Calculated properties

- Sc5CS4 (space group C2/m): the RPA on the bulk modulus (on r2SCAN's orbitals) random phase approximation (RPA) bulk modulus B 109.7 GPa
- Cu2ZrSn (space group P6_3/mmc): the RPA on the bulk modulus (on r2SCAN's orbitals) random phase approximation (RPA) bulk modulus B 125.7 GPa
- ScTi4N5 (space group C2/m): the RPA on the bulk modulus (on r2SCAN's orbitals) random phase approximation (RPA) bulk modulus B 278 GPa
- Mg2GeSiP4 (space group I-4): the RPA on the bulk modulus (on r2SCAN's orbitals) random phase approximation (RPA) bulk modulus B 77.4 GPa
- Mg2CdZn2Te5 (space group I-4m2): the RPA on the bulk modulus (on r2SCAN's orbitals) random phase approximation (RPA) bulk modulus B 44.3 GPa
- YIn3N4 (space group Cm): the RPA on the bulk modulus (on r2SCAN's orbitals) random phase approximation (RPA) bulk modulus B 130.9 GPa
- MgZr3O (space group Cmcm): the RPA on the bulk modulus (on r2SCAN's orbitals) random phase approximation (RPA) bulk modulus B 111 GPa
- Pt2SnSb3 (space group Pm): the RPA on the bulk modulus (on r2SCAN's orbitals) random phase approximation (RPA) bulk modulus B 117.2 GPa